Calculated properties

TaCr4Al (F-43m) was studied in r²SCAN, where its ħω_p equals 3.89 eV, its RMS Fermi velocity equals 4.22 ×10⁵ m/s and its product of electrical resistivity ρ and carrier mean free path λ equals 15.0 ×10⁻¹⁶ Ω m².
Within r2SCAN+U, Ba3CrZr2O9 (C2/m) is found to have a 5p orbital population per Ba atom (occupied states) of 5.9, a centre of gravity of the occupied Ba 5p states with respect to the top of the valence band of -10.68 eV, a 3d orbital population per Cr atom (occupied states) of 3.9, a centre of gravity of the occupied Cr 3d states with respect to the top of the valence band of -2.85 eV, a 4d orbital population per Zr atom (occupied states) of 1.9 and a centre of gravity of the occupied Zr 4d states with respect to the top of the valence band of -3.17 eV.
Within r2SCAN+rVV10, TiV2Te6 (C2/m) is found to have a magnetization of 0.16 T and a spin polarization of the density of states at the Fermi level of 43 %.
LaCoCuSi2 (I-4m2) was studied in r²SCAN, where its cell volume per atom equals 17 Å3/atom.
Within r²SCAN, Ti6PdSn2 (P-62m) is found to have a partial DOS of Ti 3d states at EF per eV and Ti atom of 0.83, a partial DOS of Pd 4d states at EF per eV and Pd atom of 0.14, a partial DOS of Sn 5s states at EF per eV and Sn atom of 0.007 and a partial DOS of Sn 5p states at EF per eV and Sn atom of 0.14.
Within r2SCAN+rVV10 shifted to the HSE06 gap, CsYMgS3 (Cmcm) is found to have a static index of refraction (electronic only) of 2.06, an ε_inf of 4.26, a RI at 589 nm of 2.14, an optical anisotropy Δn in the long-wavelength limit of 0.074, a birefringence (λ = 589 nm) of 0.090 and a constringence of 19.
Within r²SCAN, Ba3WO6 (tribarium tungstate) (P1) is found to have an effective mass of electrons of 2.60 m_e.
RbPt(SO4)2 (P-1) was studied in r²SCAN, where its net magnetization equals 0.0 μB/atom.
Within r²SCAN, Co5CuAl6 (Cmmm) is found to have a magnetization of 0.004 T and a spin polarization of the density of states at the Fermi level of -14 %.
Within r²SCAN, MgIn3Sn2 (Cmmm) is found to have an ε′(633 nm) of -40 and an imaginary part of the relative permittivity at 633 nm of 21.
VP3O9 (P212121) was studied in r2SCAN+U, where its enthalpy of formation equals -2.4 eV/atom.
Sr3CaLa2Te6 (C2/m) was studied in r2SCAN+rVV10, where its bulk modulus B0 equals 45 GPa.